Calculated properties

1. otherwise H-passivated Si(110) surface, reaction SiH3Cl(g) → SiH2Cl* + H* (dissociative adsorption) at two top atoms that surface each other across a trough (bare Si and bare Si), 1.25 nm² surface cell: RPBE//r2SCAN+rVV10 (remark: not checked against measurements) adsorption energy before reaction (negative if bound) 0.13 eV, energy of the product relative to the separated reactants -1.82 eV